Calculations on a neutral Sb interstitial in InGaAlSb3 [P3m1] (24-atom cell) with DFT-r2SCAN yield a maximum host-atom displacement of 2.207 Å.